Task: estimate the HSE06 on r2SCAN geometries result for a Ga atom (neighbours O at 1.90, 1.91, 1.95 and 2.04 Å; H at 1.58 Å; nearest metal Ga at 2.81 Å; 1.58 Å from the defect) at interstitial H (charge -1; as H on metal; nearest metals Ga at 1.6 Å, Zn at 2.0 Å, Zn at 2.4 Å, Ga at 3.1 Å and Zn at 3.1 Å) in amorphous InGaZnO4 (cooled at 3 K/ps) (remark: such values missed their lab check; a learned potential made the glass; usually not the lowest form at this charge; the sign means little, as η is near 1).
Answer: NQCC C_Q for Ga-71 -27.9 MHz and quadrupolar asymmetry 0.92

Task: estimate the DFT-r2SCAN result for a Ga atom (bonded to 4 O; 3.02 Å from the defect) at an O vacancy (charge +2; the missing O was bonded to 2 Ga and 1 Zn; nearest metals Zn at 2.2 Å, Ga at 2.3 Å, Ga at 2.3 Å, Ga at 3.0 Å and Ga at 3.2 Å) in amorphous indium gallium zinc oxide with an atomic ratio of In:Ga:Zn = 1:2:1 (remark: such values missed their lab check; a learned potential made the glass).
Answer: NQCC C_Q for Ga-71 8.1 MHz and quadrupolar asymmetry 0.21

Q: What does HSE06 on r2SCAN geometries give for a Ga atom (neighbours O at 1.87, 1.88, 1.92, 1.94 and 2.22 Å; nearest metal Ga at 2.81 Å; 2.31 Å from the defect) at an O vacancy (charge +2; the missing O was bonded to 3 Ga; nearest metals Ga at 2.2 Å, Ga at 2.3 Å, Ga at 2.7 Å, Ga at 3.3 Å and Ga at 3.8 Å) in amorphous Ga2O3 (remark: such values missed their lab check; a learned potential made the glass)?
A: The NQCC C_Q for Ga-71 is 27.6 MHz and the quadrupolar asymmetry is 0.35.

Task: estimate the DFT-r2SCAN result for a Ga atom (bonded to 4 O; 3.97 Å from the defect) at an O vacancy holding two H (charge +2; as one H on metal and a hydroxyl; the missing O was bonded to 2 Ga and 1 Zn; nearest metals Ga at 1.7 Å, Ga at 2.1 Å, Zn at 2.2 Å, Zn at 3.3 Å and Zn at 3.5 Å) in amorphous Ga-Zn mixed oxide with a molar Ga-to-Zn ratio of 1:1 (remark: such values missed their lab check; a learned potential made the glass).
Answer: NQCC C_Q for Ga-71 14.3 MHz and quadrupolar asymmetry 0.75

Task: estimate the LAK on r2SCAN geometries result for a Ga atom (bonded to 4 O; 2.67 Å from the defect) at interstitial H (charge +1; as a hydroxyl; nearest metals Zn at 2.3 Å, Ga at 2.4 Å, Ga at 2.7 Å, Zn at 2.9 Å and Zn at 3.1 Å) in amorphous indium gallium zinc oxide with an atomic ratio of In:Ga:Zn = 1:1:2 (remark: such values missed their lab check; a learned potential made the glass; includes a lasting rearrangement of the glass).
Answer: NQCC C_Q for Ga-71 16.5 MHz

Task: estimate the DFT-r2SCAN result for a Ga atom (bonded to 5 O; to 4 O without the defect; 3.21 Å from the defect) at interstitial H (charge -1; as H on metal; nearest metals Ga at 1.5 Å, In at 1.9 Å, In at 3.1 Å, Ga at 3.2 Å and Ga at 3.2 Å) in amorphous In-Ga oxide (In:Ga = 1:1) (remark: such values missed their lab check; a learned potential made the glass; usually not the lowest form at this charge; the sign means little, as η is near 1).
Answer: NQCC C_Q for Ga-71 15.0 MHz and quadrupolar asymmetry 0.94

Q: What does LAK on r2SCAN geometries give for a Ga atom (bonded to 4 O; to 5 O without the defect; 3.24 Å from the defect) at interstitial H (charge -1; as H on metal; nearest metals In at 1.8 Å, Zn at 1.9 Å, Zn at 1.9 Å, Zn at 2.3 Å and Ga at 3.2 Å) in amorphous indium gallium zinc oxide with an atomic ratio of In:Ga:Zn = 2:1:1 (remark: such values missed their lab check; a learned potential made the glass; usually not the lowest form at this charge)?
A: The NQCC C_Q for Ga-71 is 15.1 MHz.

Task: estimate the HSE06 on r2SCAN geometries result for a Ga atom (bonded to 4 O; 3.85 Å from the defect) at an O vacancy (charge 0; the missing O was bonded to 1 Ga and 2 Zn; nearest metals Ga at 1.5 Å, Zn at 1.6 Å, Zn at 2.0 Å, Ga at 3.1 Å and Zn at 3.6 Å) in amorphous Ga-Zn mixed oxide with a molar Ga-to-Zn ratio of 1:2 (remark: such values missed their lab check; a learned potential made the glass).
Answer: NQCC C_Q for Ga-71 10.1 MHz

Task: estimate the DFT-r2SCAN result for a Ga atom (neighbours O at 1.81, 1.83, 1.85 and 2.00 Å; nearest metal Ga at 2.83 Å; 2.19 Å from the defect) at an O vacancy (charge +2; the missing O was bonded to 2 In and 1 Ga; nearest metals In at 2.1 Å, In at 2.2 Å, Ga at 2.2 Å, In at 3.2 Å and In at 3.9 Å) in amorphous indium gallium zinc oxide with an atomic ratio of In:Ga:Zn = 4:1:1 (remark: such values missed their lab check; a learned potential made the glass).
Answer: NQCC C_Q for Ga-71 31.0 MHz and quadrupolar asymmetry 0.50

Q: What does r2SCAN with semicore states give for a Ga atom (bonded to 4 O at 1.83 to 1.90 Å) in amorphous In-Ga-Zn oxide (In:Ga:Zn = 5:1:6) (defect-free, quenched sample 3) (remark: such values missed their lab check; a learned potential made the glass)?
A: The NQCC C_Q for Ga-71 is 18.5 MHz.

Task: estimate the LAK on r2SCAN geometries result for a Ga atom (bonded to 4 O; 2.86 Å from the defect) at an O vacancy (charge +2; the missing O was bonded to 1 In, 2 Ga and 1 Zn; nearest metals Zn at 2.3 Å, In at 2.6 Å, Ga at 2.8 Å, Ga at 2.9 Å and Ga at 3.1 Å) in amorphous In-Ga-Zn oxide (In:Ga:Zn = 1:3:6) (remark: such values missed their lab check; a learned potential made the glass).
Answer: NQCC C_Q for Ga-71 -20.0 MHz

Q: What does DFT-r2SCAN give for a Ga atom (bonded to 4 O at 1.79 to 1.88 Å) in amorphous In-Ga-Zn oxide (In:Ga:Zn = 2:2:1) (defect-free, quenched sample 4) (remark: such values missed their lab check; a learned potential made the glass; the sign means little, as η is near 1)?
A: The NQCC C_Q for Ga-71 is -16.7 MHz and the quadrupolar asymmetry is 0.97.

Task: estimate the DFT-r2SCAN result for a Ga atom (bonded to 4 O; 3.09 Å from the defect) at interstitial H (charge -1; as H on metal; nearest metals Zn at 1.6 Å, In at 2.1 Å, Ga at 2.4 Å, Ga at 3.1 Å and Ga at 3.2 Å) in amorphous indium gallium zinc oxide with an atomic ratio of In:Ga:Zn = 1:3:2 (remark: such values missed their lab check; a learned potential made the glass; usually not the lowest form at this charge; includes a lasting rearrangement of the glass).
Answer: NQCC C_Q for Ga-71 12.6 MHz and quadrupolar asymmetry 0.10

Q: What does HSE06 on r2SCAN geometries give for a Ga atom (bonded to 4 O; 2.32 Å from the defect) at an O vacancy (charge +2; the missing O was bonded to 1 In and 2 Ga; nearest metals In at 2.1 Å, Ga at 2.3 Å, Ga at 2.5 Å, Ga at 2.6 Å and Ga at 3.5 Å) in amorphous indium gallium zinc oxide with an atomic ratio of In:Ga:Zn = 2:3:1 (remark: such values missed their lab check; a learned potential made the glass; the sign means little, as η is near 1)?
A: The NQCC C_Q for Ga-71 is 16.8 MHz.

Task: estimate the HSE06 on r2SCAN geometries result for a Ga atom (bonded to 4 O; 3.82 Å from the defect) at interstitial H (charge -1; as a hydroxyl; nearest metals Ga at 2.4 Å, Zn at 2.4 Å, Ga at 2.7 Å, Ga at 2.9 Å and Ga at 2.9 Å) in amorphous Ga-Zn oxide (Ga:Zn = 2:1) (remark: such values missed their lab check; a learned potential made the glass; metals trap two of the electrons, and in HSE06 such forms are almost never as stable as charge +1; includes a lasting rearrangement of the glass).
Answer: NQCC C_Q for Ga-71 16.5 MHz

Task: estimate the HSE06 on r2SCAN geometries result for a Ga atom (bonded to 4 O; 3.76 Å from the defect) (the higher in coupling of 2 such) at interstitial H (charge -1; as H on metal; nearest metals In at 1.9 Å, In at 2.0 Å, In at 3.2 Å, In at 3.4 Å and In at 3.5 Å) in amorphous In-Ga mixed oxide with a molar In-to-Ga ratio of 3:1 (remark: such values missed their lab check; a learned potential made the glass; usually not the lowest form at this charge).
Answer: NQCC C_Q for Ga-71 16.0 MHz